First-principles data

Within r2SCAN+rVV10, orthorhombic K3AuI2 (Immm, no. 71) is found to have an E_form of -1.17 eV/atom.

Within r2SCAN meta-GGA, rhombohedral Pd2CuSn4 (R-3m, no. 166) is found to have an E_form of -0.26 eV/atom.

Within r2SCAN+rVV10, orthorhombic Sr3ZnAs3 (Cmce, no. 64) is found to have a mean atomic volume of 28.0 Å³/atom.

Within r2SCAN+U, triclinic Fe3TiV2(PO4)6 (P1, no. 1) is found to have a Fe 3d electron count per atom (filled states) of 5.6, a band center ε_3d − E_VBM of occupied Fe states of -7.53 eV, a Ti 3d electron count per atom (filled states) of 1.9, a band center ε_3d − E_VBM of occupied Ti states of -6.03 eV, a V 3d electron count per atom (filled states) of 3.2 and a band center ε_3d − E_VBM of occupied V states of -2.03 eV.

hexagonal La3CuSnSe7 (P63, no. 173) was studied in r2SCAN+rVV10, where its DOS effective mass md* of the conduction band equals 1.3 m₀, its effective density of states for electrons at room temperature equals 3.6e+19 cm^-3, its energy separation to the next conduction band equals 0.37 eV, its mh* equals 1.3 m₀, its mdh* equals 2.1 m₀ and its valence band effective density of states Nv at room temperature equals 7.7e+19 cm^-3.

Within HSE06 hybrid DFT, rhombohedral SrPuBr6 (R-3, no. 148) is found to have a computed direct gap Eg^dir of 2.10 eV.

orthorhombic Sc3Se (Pnma, no. 62) was studied in r2SCAN meta-GGA, where its total magnetic moment per atom equals 0.00 μB/atom.

Within r2SCAN meta-GGA, Mg3ZrRh4 (R-3m) is found to have an elastic stiffness C11 of 233 GPa, an elastic stiffness C12 of 102 GPa, an elastic stiffness C13 of 90.6 GPa, an elastic stiffness C33 of 247 GPa, an elastic stiffness C44 of 62.8 GPa and an elastic stiffness C14 of -6.5 GPa.